Calculated properties

Q: What does DFT (PBEsol) give for the (100) surface of LiGaSSe (space group Pmn21) (3.9 Å film)?
A: The conduction band minimum below the vacuum level is 3.6 eV.